Simulation summary

harmonic transition-state theory on rev-vdW-DF2 gives the reaction RhCp(CO)2* → Rh(CO)2* + (Cp)* on Rh(111) precovered with 7.6 CO per nm² (supercell area of 1.57 nm²) (remark: this method missed its lab check on clean surfaces' barriers; DFT didn't follow the whole path; may be too fast, as any rise to the separated fragments isn't counted) a log10 of the forward rate constant in s⁻¹ at 200 °C of -2.7, a log10 of the forward rate constant in s⁻¹ at 300 °C of -0.1, a log10 of the forward rate constant in s⁻¹ at 400 °C of 1.8 and a log10 γ (reaction probability per gas-phase collision with the surface, no blocking by the layer, 300 °C) of 0.0. harmonic transition-state theory on RPBE//rev-vdW-DF2 gives the reaction AlH(iPr-amd)* → Al(iPr-amd)* + H* on Al/Cu-terminated θ-CuAl2(101) (iPr-amd: N,N'-diisopropylacetamidinate) a log10 of the forward rate constant in s⁻¹ at 200 °C of 9.1, a log10 of the forward rate constant in s⁻¹ at 300 °C of 9.8, a log10 of the forward rate constant in s⁻¹ at 400 °C of 10.3 and a 300 °C reverse rate constant per site at unit coverages, log10(k/s⁻¹) of 9.9. harmonic transition-state theory on rev-vdW-DF2 gives the reaction CH₃C(CH₃)NCCH₂* → CH₃CCH₃* + CH₂CN* on Al/Cu-terminated η2-CuAl(001) (axes b < c < a) (remark: this method missed its lab check on barriers) a log10 of the forward rate constant in s⁻¹ at 200 °C of 1.8, a log10 of the forward rate constant in s⁻¹ at 300 °C of 3.7, a log10 of the forward rate constant in s⁻¹ at 400 °C of 5.1 and a 300 °C reverse rate constant per site at unit coverages, log10(k/s⁻¹) of 1.2. harmonic transition-state theory on optB88-vdW//rev-vdW-DF2 gives adsorbed Si₂Cl₆ → adsorbed SiCl₂SiCl₃ + adsorbed Cl on Ni/Si-terminated NiSi(111) bearing 1.3 iPr-amd ligands per nm² (1.54 nm² cell, iPr-amd: N,N'-diisopropylacetamidinate) (remark: the same calculation in rev-vdW-DF2 missed its lab check on clean surfaces' barriers; may be too fast, as any rise to the separated fragments isn't counted) a log10 of the forward rate constant in s⁻¹ at 200 °C of 8.5, a log10 of the forward rate constant in s⁻¹ at 300 °C of 9.3, a log10 of the forward rate constant in s⁻¹ at 400 °C of 10.0 and a log10 γ (reaction probability per gas-phase collision with the surface, no blocking by the layer, 300 °C) of -0.5. harmonic transition-state theory on rev-vdW-DF2 gives the reaction RuCp2* → Ru(cyclo[CCHCHCHCH])(Cp)* + H* on Ru(10-15) precovered with 8.9 NH per nm² (supercell area of 1.69 nm²) (remark: this method missed its lab check on clean surfaces' barriers; may be too fast, as any rise to the separated fragments isn't counted) a log10 of the forward rate constant in s⁻¹ at 200 °C of 7.4, a log10 of the forward rate constant in s⁻¹ at 300 °C of 8.3 and a log10 of the forward rate constant in s⁻¹ at 400 °C of 9.0. harmonic transition-state theory on rev-vdW-DF2 predicts that the reaction Al(C2H5)* + H* → Al* + C2H6* on Al-terminated NiAl(100) (remark: this method missed its lab check on barriers) has a log10 of the site-normalized forward rate constant in s⁻¹ at unit coverages, 200 °C of -5.8, a log10 of the site-normalized forward rate constant in s⁻¹ at unit coverages, 300 °C of -2.6, a log10 of the site-normalized forward rate constant in s⁻¹ at unit coverages, 400 °C of -0.3 and a 300 °C reverse rate constant per site at unit coverages, log10(k/s⁻¹) of 0.0. harmonic transition-state theory on rev-vdW-DF2 gives acac(ads) + H₂O(ads) → Hacac(ads) + OH(ads) on Ir(100) (Hacac: acetylacetone (enol), acac: acetylacetonate) (remark: this method missed its lab check on barriers) a log10 of the site-normalized forward rate constant in s⁻¹ at unit coverages, 200 °C of 6.0, a log10 of the site-normalized forward rate constant in s⁻¹ at unit coverages, 300 °C of 6.8, a log10 of the site-normalized forward rate constant in s⁻¹ at unit coverages, 400 °C of 7.4 and a 300 °C reverse rate constant per site at unit coverages, log10(k/s⁻¹) of 6.1. harmonic transition-state theory on optB88-vdW//rev-vdW-DF2 gives the reaction Ti(CH₃)Cl₃* → TiCl₃* + CH₃* on Si-terminated C54-TiSi₂(111) precovered with 5.9 I per nm² (supercell area of 1.36 nm²) (remark: the same calculation in rev-vdW-DF2 missed its lab check on clean surfaces' barriers; an adsorbed state may be short-lived; the layer has a lower arrangement that the search missed; only an estimate, as no saddle converged; may be too fast, as any rise to the separated fragments isn't counted) a log10 of the forward rate constant in s⁻¹ at 200 °C of 5.5, a log10 of the forward rate constant in s⁻¹ at 300 °C of 6.5 and a log10 of the forward rate constant in s⁻¹ at 400 °C of 7.2. harmonic transition-state theory on RPBE//rev-vdW-DF2 gives the surface step Al(acac)(CH₃)₂* → Al(CH₃)₂* + acac* on the cobalt (0001) surface (acac: acetylacetonate) (remark: a lower path, on which other bonds change too, may exist; only an estimate, as no saddle converged; further bonds break past the saddle; the reactant is unbound in this method, so this means little) a log10 of the forward rate constant in s⁻¹ at 200 °C of -3.5, a log10 of the forward rate constant in s⁻¹ at 300 °C of -0.7 and a log10 of the forward rate constant in s⁻¹ at 400 °C of 1.3. harmonic transition-state theory on rev-vdW-DF2 predicts that the SiBrCl* → SiBr* + Cl* step on ZrSi₂(021) with Si termination and axes c < a < b (remark: this method missed its lab check on barriers; the saddle is mainly another motion than the bond's breaking) has a log10 of the forward rate constant in s⁻¹ at 200 °C of 10.0, a log10 of the forward rate constant in s⁻¹ at 300 °C of 10.4, a log10 of the forward rate constant in s⁻¹ at 400 °C of 10.6 and a 300 °C reverse rate constant per site at unit coverages, log10(k/s⁻¹) of 2.9. harmonic transition-state theory on r²SCAN+rVV10//rev-vdW-DF2 gives RuF₅(a) → RuF₄(a) + F(a) on RuAl(110)-Al/Ru (remark: the same calculation in rev-vdW-DF2 missed its lab check on barriers; the energy of spin polarization is rev-vdW-DF2's; it probably has a faster way to split; the slab's lower magnetic state isn't used; further bonds break past the saddle) a log10 of the forward rate constant in s⁻¹ at 200 °C of 12.2, a log10 of the forward rate constant in s⁻¹ at 300 °C of 12.4, a log10 of the forward rate constant in s⁻¹ at 400 °C of 12.6, a 300 °C reverse rate constant per site at unit coverages, log10(k/s⁻¹) of 4.0 and a log10 of the reactive uptake coefficient per gas-surface collision at T = 300 °C of 0.0. harmonic transition-state theory on optB88-vdW//rev-vdW-DF2 predicts that the splitting of H₂* into 2 H* on Si-terminated tetragonal WSi₂(112) with Cl precoverage of 8.0 per nm² (supercell area of 1.24 nm²) (remark: the same calculation in rev-vdW-DF2 missed its lab check on clean surfaces' barriers; the surface itself rearranges; the layer has a lower arrangement that the search missed; may include a further rebuilding of the surface; the saddle is mainly another motion than the bond's breaking) has a log10 of the forward rate constant in s⁻¹ at 200 °C of 2.7, a log10 of the forward rate constant in s⁻¹ at 300 °C of 4.0 and a log10 of the forward rate constant in s⁻¹ at 400 °C of 4.9.